oxygen vacancy near the interface of germanium (001) with HfO2, interface 1 (upper Ge(001) against HfO2) + 0.4 Å into a-HfO2 / TASK (remark: one site in one model; one charge is only metastable; a nearby site is lower; a lower state of another sort isn't counted; includes a wider rearrangement of the stack; a lower structure may be missing; a broken-symmetry spin state; the same calculation in HSE06 missed its lab check) / transition level above valence band of Ge (+2/0) -0.40 eV